Computed values

When BaBr6LiPu (space group P-31c) is calculated with r2SCAN+U, the mean Bader atomic volume of lithium is 4.1 Å³, the mean Bader atomic volume of barium is 29.5 Å³, the mean Bader atomic volume of plutonium is 21.6 Å³ and the mean Bader atomic volume of bromine is 43.1 Å³.

We ran DFT (r2SCAN) on H4HfV2 (space group I4_1/a) and found that its mean Bader atomic volume of hafnium is 12.6 Å³, its mean Bader atomic volume of vanadium is 11.8 Å³ and its mean Bader atomic volume of hydrogen is 5.1 Å³.

When In2Rb4S5 (space group P-1) is calculated with r2SCAN+rVV10, the mean Bader atomic volume of rubidium is 29.1 Å³, the mean Bader atomic volume of indium is 19.0 Å³ and the mean Bader atomic volume of sulfur is 37.5 Å³.

When Y4BSe2S (space group I-4m2) is calculated with DFT (r2SCAN), the mean Bader atomic volume of yttrium is 15.7 Å³, the mean Bader atomic volume of boron is 27.3 Å³, the mean Bader atomic volume of selenium is 30.5 Å³ and the mean Bader atomic volume of sulfur is 27.6 Å³.

We ran DFT (r2SCAN) on Ce2NaO12P3 (space group Cc) and found that its mean Bader atomic volume of sodium is 9.5 Å³, its mean Bader atomic volume of cerium is 14.9 Å³, its mean Bader atomic volume of phosphorus is 2.8 Å³ and its mean Bader atomic volume of oxygen is 14.7 Å³.

We ran r2SCAN+rVV10 on BaNiSr (space group P2_1/m) and found that its mean Bader atomic volume of barium is 47.5 Å³, its mean Bader atomic volume of strontium is 46.2 Å³ and its mean Bader atomic volume of nickel is 30.9 Å³.

We ran DFT (r2SCAN) on Al3Cu2Mg9Si7 (space group P-6) and found that its mean Bader atomic volume of magnesium is 6.5 Å³, its mean Bader atomic volume of copper is 20.9 Å³, its mean Bader atomic volume of aluminum is 9.4 Å³ and its mean Bader atomic volume of silicon is 34.9 Å³.

When BrCLaN2 (space group P2_1/m) is calculated with DFT (r2SCAN), the mean Bader atomic volume of lanthanum is 19.5 Å³, the mean Bader atomic volume of carbon is 5.7 Å³, the mean Bader atomic volume of nitrogen is 15.4 Å³ and the mean Bader atomic volume of bromine is 29.1 Å³.

When CrO6ScSr2 (space group C2/m) is calculated with r2SCAN+U, the mean Bader atomic volume of strontium is 15.6 Å³, the mean Bader atomic volume of scandium is 7.9 Å³, the mean Bader atomic volume of chromium is 6.1 Å³ and the mean Bader atomic volume of oxygen is 12.5 Å³.

When Ca3Pd2Ga3Ge (space group P-62m) is calculated with DFT (r2SCAN), the mean Bader atomic volume of calcium is 13.4 Å³, the mean Bader atomic volume of palladium is 27.4 Å³, the mean Bader atomic volume of gallium is 21.5 Å³ and the mean Bader atomic volume of germanium is 24.2 Å³.

When La2NiP (space group Cmcm) is calculated with r2SCAN+rVV10, the mean Bader atomic volume of lanthanum is 24.5 Å³, the mean Bader atomic volume of nickel is 23.7 Å³ and the mean Bader atomic volume of phosphorus is 31.5 Å³.

We ran r2SCAN+rVV10 on Y8PTe3Se3 (space group R-3m) and found that its mean Bader atomic volume of yttrium is 19.4 Å³, its mean Bader atomic volume of phosphorus is 31.0 Å³, its mean Bader atomic volume of tellurium is 41.3 Å³ and its mean Bader atomic volume of selenium is 33.1 Å³.